Simulation summary

HSE06 gives a Cd_Zr center in monoclinic ZrO₂ [No. 14] (charge -1, spin 1/2, about C1 symmetry, nucleus: Cd with 7 O at 2.16 to 2.48 Å, part of the defect, 2.48 Å from the atom with the most spin) (remark: this charge is never the stable one; the isotropic part lacks core polarization) a smallest-magnitude principal value of the ¹¹¹Cd hyperfine tensor of 111 MHz, a principal component of the ¹¹¹Cd A tensor intermediate in absolute value of 138 MHz and a principal component of the ¹¹¹Cd A tensor largest in absolute value of 148 MHz.
HSE06 gives the (Fe_Ga + Cd_Ga) complex in GaN (charge 0, spin 2, about C1 symmetry, nucleus: Cd with 4 N at 2.16 to 2.24 Å, part of the defect, 3.2 Å from the atom with the most spin) (remark: the isotropic part lacks core polarization) a smallest-magnitude principal value of the ¹¹¹Cd hyperfine tensor of -42.4 MHz, a principal component of the ¹¹¹Cd A tensor intermediate in absolute value of -51.1 MHz and a principal component of the ¹¹¹Cd A tensor largest in absolute value of -53.5 MHz.